Computed values

exchange reaction HfI$_{4}$(g) + SiH$_{2}$Cl$_{2}$(g) → HfClI$_{3}$(g) + SiH$_{2}$ClI(g); PW6B95-D3(BJ)//ωB97X-D3(BJ) (remark: not checked against measurements); activation enthalpy at 298 K (from separated reactants, singlet path): 68.1 kJ/mol
Sn-doped monoclinic ZrO$_{2}$ (P21/c) with 12.5% of cation sites substituted, fully relaxed Zr$_{28}$Sn$_{4}$O$_{64}$ supercell, one special quasi-random structure; r2SCAN+rVV10; mean static permittivity (at fixed strain): 19.3; lowest principal static permittivity (at fixed strain): 15.8; middle principal static permittivity (at fixed strain): 20.1; highest principal static permittivity (at fixed strain): 22.0
aqueous oxidation of the Si-H bond of Si(OSiH3)(SiH3)(OH)-H (a cluster model of silicon with oxygen) by H2O2, 3 additional explicit water molecules, 1 M etchant, stepwise oxidation; ωB97M-V/C-PCM//B3LYP-D4 (remark: this method missed its lab check); Gibbs energy barrier at 25 °C (largest rise from the reactants or any minimum reached first): 122.4 kJ/mol; log10 of the Eyring rate per bond in s⁻¹ (25 °C, 1 mol/L of etchant): -8.6
hydroxylated m-ZrO$_{2}$($\bar{1}$11) surface (4.5 bridging OH/nm²), reaction [C4H9S]* + Ru(EtCp)2 → EtCp* + [C4H9S]Ru(EtCp) (Ru(EtCp)2 = bis(ethylcyclopentadienyl)ruthenium) at a full inhibitor layer of butanethiol (bound by BuSH + OH* → C4H9S* + H2O; 3.0 per nm²), surface cell area 1.33 nm², p = 10 Pa; transition-state theory on rev-vdW-DF2//r2SCAN+rVV10 (remark: not checked against measurements; no saddle was found; the products lie above the transition state; with estimated vibrations); log10 of the reaction probability per collision (250 °C): -29.0
bare RuO2(110), surface O atom (bonded to 3 Ru; 2.4 Å below the surface's top heavy atom; one of 6 alike); PBEsol ΔSCF on r2SCAN+rVV10 geometries; core-level O 1s binding energy (from the Fermi level, calibrated to one measured line): 529.63 eV; core-level O 1s binding-energy shift (relative to the substrate's own line): -0.20 eV
gas-phase dissociation SiMe3(vinyl)⁺ → SiMe3⁺ + C2H3; ωB97M-V//ωB97X-D3(BJ) (remark: not checked against measurements); dissociation energy at 0 K: 1.32 eV
methylated amorphous SiO2 (a model of SiOCH), with 2.8 Si-CH3 and 1.4 OH per nm², reaction [C6H14Si]H* + RuO4 → [C6H14Si]ORuO2(OH)* at a full inhibitor layer of butyl(dimethylamino)dimethylsilane (bound by SiMe2(nBu)(NMe2) + H* → SiC6H15* + C2H7N; 0.7 per nm²), 1.45 nm² cell, gas at 10 Pa; transition-state theory on r2SCAN+rVV10 (remark: not checked against measurements; one patch of a glass that a learned potential made; the slab may have a lower form; with estimated vibrations); Arrhenius activation energy of the reaction from the adsorbed state (250 °C): 0.99 eV; log10 of the prefactor of the reaction from the adsorbed state in s⁻¹ (250 °C): 12.6; log10 of the rate constant of the reaction from the adsorbed state in s⁻¹ (250 °C): 3.1; log10 of the reverse rate constant in s⁻¹ (250 °C): -2.7; log10 of the reaction probability per collision (250 °C): -8.4
Li and Ti co-doped wurtzite GaN (12.5% and 25% of cation sites, respectively), zero stress, one Ga$_{30}$Ti$_{12}$Li$_{6}$N$_{48}$ special quasirandom structure (SQS), single-domain; r2SCAN (remark: the same calculation in r2SCAN+rVV10 missed its lab check; functionals disagree widely); piezoelectric constant d33: 7.3 pm/V; piezoelectric constant d33,f of a clamped film (along c): 4.92 pm/V